Simulation summary

Within DFT (PBEsol), Sc₄Rh₂CoZn (R3̄m) is found to have a DOS within ~0.4 eV of E_F of 0.547 states/eV per atom.
Within HSE12, Zr₂Sn (P4/nmm) is found to have a DOS within ~0.4 eV of E_F of 0.585 states/eV per atom.
Co₂AgAl₃ (P4/mmm) was studied in mBEEF, where its DOS within ~0.4 eV of E_F equals 0.425 states/eV per atom.
Within DFT (PBEsol), a cadmium-on-gallium substitution in YPd₅Ga (P4/mmm) (1 in every 4 substituted) is found to have a DOS within ~0.4 eV of E_F of 0.533 states/eV per atom.